Calculated properties

| crystal | space group | functional | result |
|---|---|---|---|
| orthorhombic Ba2La2Se5 | Cmce | r²SCAN+rVV10 | ⟨V_Bader⟩(Ba) 27.7 Å³; ⟨V_Bader⟩(La) 21.6 Å³; ⟨V_Bader⟩(Se) 34.6 Å³ |
| tetragonal MoFeIr2 | I4/mmm | r²SCAN | Mo 4d orbital occupancy per atom 5.2; band center ε_4d − EF of occupied Mo states -3.32 eV; Fe 3d orbital occupancy per atom 6.6; band center ε_3d − EF of occupied Fe states -3.07 eV; Ir 5d orbital occupancy per atom 7.9; band center ε_5d − EF of occupied Ir states -3.48 eV |